{"formula": "AlN(0001) with 0.75 F per top-layer Al atom", "case": "surface Al atom (bonded to 3 N, and to S of the adsorbate; 1.7 Å below the adsorbate-free surface's top heavy atom) beside intact adsorbed H2S, adsorbate coverage of 1.00 per nm²", "xc": "r2SCAN ΔSCF on r2SCAN+rVV10 geometries", "remark": "its lab check passed, but had no case like this; the slab has an unscreened polarization field; the slab's own field lowers the top's lines by roughly 0.55 eV against the substrate's; its calibration, in a metal, may not carry over; a bond of the surface opens", "Al 2p3/2 BE (vs. E_vac of the adsorbate-free surface, one-point calibration to experiment) [eV]": 80.19}
{"formula": "pristine surface of amorphous Al2O3", "case": "surface Al atom (bonded to 4 O; 2.4 Å below the adsorbate-free surface's top heavy atom) beside intact adsorbed AlCl3, adsorbate coverage of 0.90 per nm²", "xc": "r2SCAN ΔSCF on r2SCAN+rVV10 geometries", "remark": "its lab check passed, but had no case like this; one small patch, and a learned potential made the glass; partly dissociated, with a bond stretched by over 18%; its calibration, in a metal, may not carry over; a bond of the surface opens", "Al 2p3/2 BE (vs. E_vac of the adsorbate-free surface, one-point calibration to experiment) [eV]": 80.60}